DFT results

We ran r²SCAN on Hf₂CoRh (P4/mmm, #123) and found that its site-projected magnetic moment of Hf is -0.05 μ_B, its site-projected magnetic moment of Co is 1.60 μ_B and its site-projected magnetic moment of Rh is 0.22 μ_B.